Simulation summary

We ran r²SCAN+rVV10 on Ba4Zn5As4O3 (C2221, no. 20) and found that its density is 6.06 g cm⁻³, its signed distance to the hull of all other phases (positive above) is 26 meV per atom and its atomisation energy per atom is 3.83 eV/atom.
When Pt2Nb4N3 (P63/mmc, no. 194) (no spin) is calculated with r2SCAN, the density is 11.71 g cm⁻³, the atomisation energy per atom is 6.71 eV/atom and the N(EF) is 0.297 per eV per atom.